[r2SCAN] In-Ga-Zn oxide (amorphous, 1:2:1 metal atomic ratio), Zn atom (bonded to 3 O and 1 H; to 4 O without the defect; 1.71 Å from the defect) at an O vacancy holding one H (charge -1; as H on metal; the missing O was bonded to 1 Ga and 3 Zn; nearest metals Zn at 1.7 Å, Zn at 1.8 Å, Zn at 2.3 Å, Ga at 2.8 Å and In at 3.5 Å) (remark: not checked against measurements; a learned potential made the glass; metals trap two of the electrons, and in HSE06 such forms are almost never as stable as charge +1; without the cell's charged background, about 0.2 eV higher per unit of positive charge; with the core hole its sign may differ): initial-state Zn 1s core-level shift (CLS) from the mean Zn binding energy in the defect-free film = 0.40 eV, initial-state Zn 1s core-level binding energy shift relative to the same atom in the defect-free structure = 0.62 eV
[r2SCAN] In-Ga-Zn oxide (amorphous, 5:1:6 metal atomic ratio), Zn atom (bonded to 4 O; 3.84 Å from the defect) at an O vacancy holding one H (charge -1; as H on metal; the missing O was bonded to 2 In and 2 Zn; nearest metals Zn at 2.0 Å, Zn at 2.1 Å, In at 2.1 Å, In at 2.3 Å and In at 3.7 Å) (remark: not checked against measurements; a learned potential made the glass; metals trap two of the electrons, and in HSE06 such forms are almost never as stable as charge +1; includes a lasting rearrangement of the glass; without the cell's charged background, about 0.2 eV higher per unit of positive charge; with the core hole its sign may differ): initial-state Zn 1s core-level shift (CLS) from the mean Zn binding energy in the defect-free film = 0.24 eV, initial-state Zn 1s core-level binding energy shift relative to the same atom in the defect-free structure = 0.06 eV
[r2SCAN] In-Ga-Zn oxide (amorphous, 1:1:2 metal atomic ratio), Zn atom (bonded to 4 O; 2.99 Å from the defect) at interstitial H (charge -1; as H on metal; nearest metals Zn at 1.7 Å, Zn at 1.7 Å, Ga at 2.5 Å, Zn at 3.0 Å and Ga at 3.2 Å) (remark: not checked against measurements; a learned potential made the glass; usually not the lowest form at this charge; without the cell's charged background, about 0.2 eV higher per unit of positive charge; with the core hole its sign may differ): initial-state Zn 1s core-level shift (CLS) from the mean Zn binding energy in the defect-free film = -0.05 eV, initial-state Zn 1s core-level binding energy shift relative to the same atom in the defect-free structure = 0.00 eV
[r2SCAN] low-density amorphous InGaZnO4 (5.53 g/cm³), Zn atom (bonded to 4 O; 2.39 Å from the defect) at interstitial H (charge -1; as a hydroxyl; nearest metals Zn at 2.4 Å, Zn at 2.6 Å, In at 2.8 Å, Zn at 3.2 Å and In at 3.3 Å) (remark: not checked against measurements; a learned potential made the glass; metals trap two of the electrons, and in HSE06 such forms are almost never as stable as charge +1; without the cell's charged background, about 0.2 eV higher per unit of positive charge; with the core hole its sign may differ): initial-state Zn 1s core-level shift (CLS) from the mean Zn binding energy in the defect-free film = 0.01 eV, initial-state Zn 1s core-level binding energy shift relative to the same atom in the defect-free structure = 0.14 eV
[r2SCAN] In-Ga-Zn oxide (amorphous, 1:1:4 metal atomic ratio), Zn atom (bonded to 3 O; 3.81 Å from the defect) at an O vacancy (charge 0; the missing O was bonded to 1 In, 1 Ga and 1 Zn; nearest metals Ga at 1.4 Å, In at 1.8 Å, Zn at 2.5 Å, In at 3.5 Å and In at 3.5 Å) (remark: not checked against measurements; a learned potential made the glass; with the core hole its sign may differ): initial-state Zn 1s core-level shift (CLS) from the mean Zn binding energy in the defect-free film = 0.72 eV, initial-state Zn 1s core-level binding energy shift relative to the same atom in the defect-free structure = 0.00 eV
[r2SCAN] a-InZnO (In:Zn = 1:3), Zn atom (bonded to 4 O; 3.24 Å from the defect) at an O vacancy (charge 0; the missing O was bonded to 2 In and 2 Zn; nearest metals In at 1.4 Å, Zn at 2.1 Å, In at 2.7 Å, Zn at 3.2 Å and Zn at 3.3 Å) (remark: not checked against measurements; a learned potential made the glass; includes a lasting rearrangement of the glass; with the core hole its sign may differ): initial-state Zn 1s core-level shift (CLS) from the mean Zn binding energy in the defect-free film = -0.04 eV, initial-state Zn 1s core-level binding energy shift relative to the same atom in the defect-free structure = 0.09 eV
[r2SCAN] a-InZnO (In:Zn = 1:1), Zn atom (bonded to 4 O; 3.24 Å from the defect) at an O vacancy (charge +2; the missing O was bonded to 1 In and 3 Zn; nearest metals Zn at 1.9 Å, In at 2.1 Å, Zn at 2.2 Å, Zn at 3.1 Å and Zn at 3.2 Å) (remark: not checked against measurements; a learned potential made the glass; without the cell's charged background, about 0.2 eV higher per unit of positive charge; with the core hole its sign may differ): initial-state Zn 1s core-level shift (CLS) from the mean Zn binding energy in the defect-free film = 0.21 eV, initial-state Zn 1s core-level binding energy shift relative to the same atom in the defect-free structure = -0.03 eV
[r2SCAN] amorphous In-Zn oxide (In:Zn = 1:2), Zn atom (bonded to 4 O; 2.44 Å from the defect) at interstitial H (charge +1; as a hydroxyl; nearest metals Zn at 2.4 Å, Zn at 2.6 Å, Zn at 2.6 Å, Zn at 2.6 Å and Zn at 2.7 Å) (remark: not checked against measurements; a learned potential made the glass; the structure isn't a minimum in HSE06; without the cell's charged background, about 0.2 eV higher per unit of positive charge; with the core hole its sign may differ): initial-state Zn 1s core-level shift (CLS) from the mean Zn binding energy in the defect-free film = 0.53 eV, initial-state Zn 1s core-level binding energy shift relative to the same atom in the defect-free structure = -0.02 eV